compound  space group  system  theory  remark  result
wurtzite AlN  P63mc  Y on Al's site next to Zn on Al's site, charge +1, spin 1, about C1 symmetry, nucleus: N with 2 Al at 1.87 to 1.93 Å, 1 Zn at 1.96 Å and 1 Y at 2.18 Å, with the most spin  r²SCAN on HSE06 geometries  -  ¹⁴N nuclear quadrupole coupling constant 3.42 MHz; N↑ − N↓ in the atom's Voronoi cell 0.556 electrons
interstitial H near the interface of Al2O3 on cation-terminated In0.5Ga0.5As(001)  -  0.1 Å into the amorphous Al2O3 from interface 1, the upper cation-terminated (001) face of In0.5Ga0.5As against Al2O3, bonded to 1 O at charge +1, bonded to 1 O at charge -1  DFT-HSE06  one site in one model; the H stays a proton, with its electrons on the stack's own atoms; its depth differs with its charge; this method missed its lab check  effective electron correlation energy, U_eff, of the defect in charge state 0 -0.50 eV
reaction Al(CH3CH(CH2)CH3)2* + Ti(N(CH3)2)2Cl2* → Al(CH3CH(CH2)CH3)2Cl* + Ti(N(CH3)2)2Cl* on Al-terminated Al3Ti(110)  -  -  r²SCAN+rVV10//rev-vdW-DF2  the same calculation in rev-vdW-DF2 missed its lab check; may include the slab's own magnetism; close to its periodic image, so may depend on the cell's size; only an estimate, as no saddle converged  activation energy E_a (reference: reactants adsorbed separately) 0.73 eV
CH2CHCHCH(a) → CH2CHCCH(a) + H(a) on the Rh(100) facet  -  -  optB88-vdW//rev-vdW-DF2  not checked against measurements  energy change of the surface reaction, each species adsorbed on its own -0.25 eV
bare monoclinic HfO2(001) substrate  -  ordered monolayer of the phosphonic acid C11H26NO3P (R-PO(OH)2 → RPO3H* + H*, R = 11-aminoundecyl, H* on a surface anion), surface density 2.53 molecules per nm², 2 in each cell  rev-vdW-DF2  this kind of calculation missed its lab check; protons moved, so the layer isn't quite the equation's product; includes a rearrangement of the surface  ML thickness (top atom of uncoated substrate to top atom of film, leaving out H) 8.8 Å
H-passivated Si(100)-(2×1), each dimer atom bonded to one H  -  reaction Si-H* + Cu(hfac)2 → Si-Cu(hfac)* + Hhfac (ligand exchange on a hydrogen-ended surface), periodic surface cell, 1.18 nm²  rev-vdW-DF2//r²SCAN+rVV10  not checked against measurements; crowded by its periodic images  activation barrier relative to the adsorbed state 1.00 eV; TS energy vs. separated reactants 0.27 eV; barrier for the back reaction of the adsorbed products 0.66 eV
amorphous multicomponent oxide with In, Ga and Zn cations in a mole ratio of 4:1:1  -  Ga atom (with a share of the trapped electrons; neighbours O at 1.86, 1.91 and 1.96 Å; nearest metal In at 2.78 Å; 4.8 Å from the defect) at an O vacancy holding one H (charge -1; as H on metal; the missing O was bonded to 3 In; nearest metals In at 2.0 Å, In at 2.1 Å, In at 2.3 Å, In at 3.1 Å and In at 3.3 Å)  LAK on r²SCAN geometries  such values missed their lab check; a learned potential made the glass; metals trap two of the electrons, and in HSE06 such forms are almost never as stable as charge +1; includes a lasting rearrangement of the glass  ⁷¹Ga QCC (C_Q) 17.3 MHz; EFG tensor asymmetry 0.74
intergranular diffusion of O along the Σ5 (210)[001] symmetrical tilt boundary in fcc Ir  -  -  DFT-PBEsol  the same calculation in r2SCAN missed its lab check  E_m of interstitial O along [001] 1.18 eV; E_m of interstitial O along [1-20] 1.18 eV
amorphous multicomponent oxide with In, Ga and Zn cations in a mole ratio of 1:4:1  -  Zn atom (bonded to 4 O; 2.88 Å from the defect) at an O vacancy holding two H (charge 0; as two H on metals; the missing O was bonded to 3 Ga; nearest metals Ga at 2.1 Å, Ga at 2.3 Å, Ga at 2.9 Å, Zn at 3.0 Å and Ga at 3.2 Å)  HSE06 on r²SCAN geometries  such values missed their lab check; a learned potential made the glass; includes a lasting rearrangement of the glass  ⁶⁷Zn quadrupole coupling constant (C_Q) 8.9 MHz
cubic MgZn7Se8  F-43m, cubic  Br(Se) defect, ordered alloy, 16e site, 3Zn+1Mg neighbours, mean bond 2.47 Å, μ_i set to the pure elemental phases  rev-vdW-DF2 with HSE06 band edges  not checked against measurements  ΔH_f (E_F = E_VBM + E_g/2) 0.16 eV; equilibrium charge state for a mid-gap Fermi level 1 e
amorphous multicomponent oxide with In, Ga and Zn cations in a mole ratio of 2:3:1  -  Ga atom (bonded to 4 O; 2.62 Å from the defect) at interstitial H (charge +1; as a hydroxyl; nearest metals Ga at 2.5 Å, Ga at 2.6 Å, Ga at 2.6 Å, Zn at 2.7 Å and In at 2.8 Å)  HSE06 on r²SCAN geometries  such values missed their lab check; a learned potential made the glass  ⁷¹Ga QCC (C_Q) -14.3 MHz
diamond-cubic Ge  Fd-3m, cubic  Cr(i) defect, at the measured lattice, charge +1, spin 5/2, about Td symmetry, nucleus: Ge with 4 Ge at 2.43 to 2.51 Å and 1 Cr at 2.58 Å, 2.58 Å from the atom with the most spin, mean of 4 alike  r²SCAN on HSE06 geometries  the isotropic part lacks core polarization  isotropic hyperfine coupling A_iso of the ⁷³Ge nucleus 2.46 MHz; ⁷³Ge anisotropic hf coupling A_aniso (A∥ = A_iso + 2A_aniso) 0.38 MHz
the reaction CH3CH2I* → CH2CH2I* + H* on Mo(110) precovered with 10.7 F per nm²  -  1.12 nm² cell  RPBE//rev-vdW-DF2  the layer has a lower arrangement that the search missed; the barrier may be too high, as the path starts above the reactants' lowest state; the layer rearranges into a higher form than its reference, and a lower one may exist  E_TS − E_IS, with the adsorbed reactant as initial state 1.33 eV
hydroxylated (-111) surface of monoclinic ZrO2 with 4.5 bridging OH groups per nm²  -  surface O atom (bonded to 2 Zr; accepting an H bond from N; 0.4 Å below the adsorbate-free surface's top heavy atom) beside reacted Hf(NEt2)4 (turned into C16H41HfN4 (with H from the slab, on O)), 0.56 nm⁻² coverage  PBEsol ΔSCF on r²SCAN+rVV10 geometries  its lab check passed, but had no case like this; other products may be lower  BE(O 1s) relative to E_vac of the surface prior to adsorption (single-line experimental calibration) 533.80 eV; O 1s binding energy shift relative to the substrate peak -1.03 eV
In-Ga-O in the amorphous phase (In:Ga at. ratio 1:2)  -  O atom (bonded to 1 In and 2 Ga; 3.39 Å from the defect) at an O vacancy (charge +2; the missing O was bonded to 1 In and 3 Ga; nearest metals Ga at 1.8 Å, Ga at 2.3 Å, In at 2.8 Å, Ga at 3.2 Å and Ga at 3.5 Å)  DFT-r2SCAN  such values missed their lab check; a learned potential made the glass  NQCC C_Q for ¹⁷O 6.55 MHz; EFG tensor asymmetry 0.25
Pca2₁ Hf0.5Zr0.5O2 with 12.5% Ta on cation sites and 6.25% N on anion sites  -  0 GPa, Hf14Zr14Ta4O60N4 quasirandom supercell, single configuration, single domain, 1-axis on the long axis, 3-axis on the polarization vector as defined from cubic fluorite  DFT-HSE06  not checked against measurements  elastic stiffness coefficient c44 (Voigt notation) 94 GPa; elastic stiffness coefficient c55 (Voigt notation) 88 GPa; elastic stiffness coefficient c66 (Voigt notation) 129 GPa